rhombohedral Ni<sub>2</sub>FeSbO<sub>6</sub> [R3] was studied in r²SCAN+U, where its spin-spiral energy gain over the lowest collinear state equals 0.0 meV per magnetic atom, its fraction of the spin-twist energy cost canceled by competing exchange interactions equals 0.00 %, its spin-spiral turn angle between the closest neighbors that turn, measured from collinear alignment equals 0.00 deg and its spin-spiral twist rate q equals 0 ° per nm. Within r²SCAN, tetragonal Fe<sub>2</sub>CoAl<sub>4</sub> [I4/mmm] is found to have a spin-spiral energy gain over the lowest collinear state of 0.0 meV per magnetic atom, a fraction of the spin-twist energy cost canceled by competing exchange interactions of 45 %, a spin-spiral turn angle between the closest neighbors that turn, measured from collinear alignment of 0.00 deg and a spin-spiral twist rate q of 0 ° per nm.